Calculated properties

hydroxylated monoclinic HfO2(-111), with 2.3 terminal OH, 2.3 bridging OH and 2.3 H2O per nm², Hf atom (in C6H19HfN3; bonded to 3 N, and to 3 O of the surface) of reacted Hf(NMe2)4 (split into C6H19HfN3 (with H from the slab, on Hf and O) and C2H7N (with H from the slab, with no bond to the surface)), coverage 0.76 per nm² / HSE06 ΔSCF on r2SCAN+rVV10 geometries (remark: its lab check passed, but had no case like this; other products may be lower; less sure for a transition metal in a compound) / core-level Hf 4f7/2 binding-energy shift (relative to the substrate's own line) -0.01 eV